Computed values

PBE0-D3(BJ)//ωB97X-D3(BJ) predicts that electron-impact cracking of RuCl2Br2 gas to RuClBr2⁺ + Cl + 2e⁻ (remark: not checked against measurements; a ground state's spin is unsure) has a 0 K thermochemical threshold energy of 11.65 eV.